GGA-PBEsol gives O9 Pb3 Ti2 Zr1 (space group No. 65) (at 4.5 GPa) an atomic volume of 12.5 A^3/atom.
GGA-PBEsol predicts that Ni1 Pd1 Rh4 S8 (space group No. 216) (at 6 GPa) has an average DOS within approximately ±0.4 eV of the Fermi level of 0.571 states/eV per atom.
GGA-PBE predicts that ZrTa4C5 (space group C2/m) (+1.2% biaxial strain in the (001) plane) has an atomic volume of 11.7 A^3/atom.
PET-OMat-S+D3(BJ) (machine-learned potential) predicts that Bi2Te2Se (space group R-3m) (-2% biaxial strain in the (0001) plane) has an atomic volume of 31.3 A^3/atom.
GGA-PBE predicts that B2 TiZn (space group Pm-3m) has an atomic volume of 15.6 A^3/atom.
r²SCAN gives Hf3 O10 Ti2 (space group No. 139) (remark: doubtful) a directionally averaged hole effective mass (harmonic mean) of 0.661 m_e.
HSE06@PBE gives CdSn5O6 (space group P4mm) a calculated smallest direct gap of 1.716 eV.
GGA-PBEsol gives Ge1 Mo1 Si5 W2 (space group No. 8) (remark: doubtful: it includes the strain energy of another functional's geometry) a ΔH_f of -0.41 eV atom⁻¹.
GGA-PBE predicts that Ga1 S10 Sb4 V1 (space group No. 8) has a directionally averaged hole effective mass (harmonic mean) of 0.548 m_e.
MS2 predicts that PbAl2HfO6 (space group P4/mmm) has a CBM effective mass of 0.49 m_e.
r2SCAN+rVV10 predicts that Ga3 In5 Se5 Te3 (space group No. 8) has a calculated band gap of 0.50 eV.
BLYP predicts that Nb2 O8 Ta1 V1 (space group No. 10) (+2% uniaxial strain along [100], other dimensions held) (remark: doubtful) has a net spin moment of 0.21 Bohr magnetons per atom.
GGA-PBEsol gives C2 Hf2 Si1 Zr1 (space group No. 156) an atomic volume of 14.4 A^3/atom.
HSE06 predicts that Al1 Cr2 Nb1 Se6 (space group No. 146) (+1.5% biaxial strain in the (0001) plane) has a net spin moment of 0.39 Bohr magnetons per atom.
rSCAN predicts that C1 N1 Nb1 Ti1 (space group No. 160) has an average DOS within approximately ±0.2 eV of the Fermi level of 0.339 states/eV per atom and an avg. Fermi velocity v_F of 6.321 10⁵ m/s.
PBEsol0 predicts that B20 cobalt monosilicide (remark: doubtful: the run may have ended in a false, metastable or unconverged electronic or spin state) has a calculated smallest direct gap of 0.803 eV.
GGA-PBEsol gives Cl4 Cs6 O1 (space group No. 167) (+1% uniaxial strain along [0001]) a mean lateral strain ε_lat of -0.260 %.
SevenNet-l3i5 (machine-learned potential) gives Ge1 O8 Si1 Sn2 (space group No. 143) a ΔH_f of -1.73 eV atom⁻¹.
HSEsol gives Ge2 S1 Se1 Sn2 Te2 (space group No. 6) (+3% biaxial strain in the (001) plane, other dimensions held) a calculated band gap of 1.06 eV.
PET-OMAD-S+D3(BJ) (machine-learned potential) predicts that Ga1 La1 O6 Sc2 (space group No. 146) (-3.6% biaxial strain in the (10-10) plane) has an atomic volume of 11.5 A^3/atom.
PET-MAD-S 1.6 (machine-learned potential) gives Mg4 S3 Te1 (space group No. 6) (+1.5% uniaxial strain along [010]) an atomic volume of 25.2 A^3/atom.
HSE06@PBE predicts that Bi1 Ca2 Nb1 O6 (space group No. 38) has a calculated smallest direct gap of 4.528 eV.
r2SCAN+rVV10 predicts that B1 Sc3 Sn1 (space group No. 221) (at 6 GPa) has a calculated band gap of 0.00 eV.
optB88-vdW gives WMo3Se2Te6 (space group P3m1) (remark: doubtful: it includes the strain energy of another functional's geometry) a ΔH_f of -0.27 eV atom⁻¹.